amorphous In-Ga-Zn oxide (In:Ga:Zn = 3:1:1), In atom (bonded to 5 O; 3.24 Å from the defect) at an O vacancy holding one H (charge +1; as H on metal; the missing O was bonded to 2 In and 1 Ga; nearest metals Ga at 1.8 Å, In at 2.1 Å, In at 2.6 Å, In at 3.2 Å and In at 3.7 Å) by r²SCAN (remark: not checked against measurements; a learned potential made the glass; without the cell's charged background, about 0.2 eV higher per unit of positive charge; with the core hole its sign may differ) => initial-state contribution to the In 1s binding energy shift from the average over In atoms in the defect-free film 0.39 eV, initial-state indium 1s core-electron binding energy minus that of the same atom without the defect 0.08 eV
amorphous indium-zinc oxide (5:1 In:Zn), In atom (bonded to 5 O; 2.86 Å from the defect) at interstitial H (charge -1; as H on metal; nearest metals In at 1.9 Å, In at 2.0 Å, In at 2.9 Å, Zn at 3.1 Å and Zn at 3.4 Å) by r²SCAN (remark: not checked against measurements; a learned potential made the glass; usually not the lowest form at this charge; without the cell's charged background, about 0.2 eV higher per unit of positive charge; with the core hole its sign may differ) => initial-state contribution to the In 1s binding energy shift from the average over In atoms in the defect-free film 0.50 eV, initial-state indium 1s core-electron binding energy minus that of the same atom without the defect -0.05 eV